Simulation summary

At the HSE06 ΔSCF on r2SCAN+rVV10 geometries level, a C atom (in a molecule with no bond to the surface; bonded to H, 2 C and Ru; C-C 1.43 to 1.52 Å, C-Ru 2.16 Å; one of 4 alike) of intact adsorbed (benzene)(1,3-cyclohexadiene)ruthenium on hydroxylated α-Al$_{2}$O$_{3}$(0001) termination with 15.3 μ-OH/nm² (coverage 0.73 per nm²) (remark: its lab check passed, but had no case like this) shows an E$_{B}$(C 1s) (adsorbate-free surface E$_{vac}$ = 0, calibrated to one experimental line) of 288.28 eV.

According to r2SCAN+rVV10, the reaction O-H* + Ni(dmap)2 → O-Ni(dmap)* + Hdmap (first ligand exchange; dmap = 1-dimethylamino-2-propoxo) on OH-terminated α-cristobalite SiO$_{2}$(101), 4.9 single SiOH/nm² (1.63 nm² cell) has a d(H–O) at the TS (bond formed) of 1.28 Å, a d(Ni–O) at the TS (bond formed) of 2.13 Å, a TS bond length of the O–H bond that is cleaved of 1.13 Å, a TS bond length of the Ni–O bond that is cleaved of 2.06 Å, a TS bond length of the Ni–N bond that is cleaved of 2.06 Å and a lower limit of the transition-state imaginary frequency of 149 cm^-1.

According to harmonic transition-state theory on RPBE//rev-vdW-DF2, the reaction Ir(acac)3* → Ir(CH3C(O)CHC(CH2)O)(acac)2* + H* on Ir(100) (acac: acetylacetonate) (remark: the reactant is unbound in this method, so this means little) has a log10(k$_{1}$/s⁻¹), forward step, T = 200 °C of 6.5, a log10(k$_{1}$/s⁻¹), forward step, T = 300 °C of 7.7 and a log10(k$_{1}$/s⁻¹), forward step, T = 400 °C of 8.5.

At the DD-PBE0 on HSE06 geometries level, a $\mathrm{Ga_{Hf}}$-$\mathrm{W_{Hf}}$ pair in ordered Hf$_{0.5}$Zr$_{0.5}$O$_{2}$ (space group Pc) (polar orthorhombic phase, Hf and Zr in alternate (001) planes, charge -2, spin 3/2, about C1 symmetry, nucleus: W with 6 O at 2.05 to 2.20 Å, part of the defect and with the most spin) (remark: transition-metal guests' couplings missed their lab check; much of the isotropic part may be the PAW potential's error; the PAW potential made test molecules' isotropic parts too large; the orbital term is left out, and may be large; the isotropic part lacks core polarization) shows a ¹⁸³W isotropic hyperfine coupling constant of -155 MHz.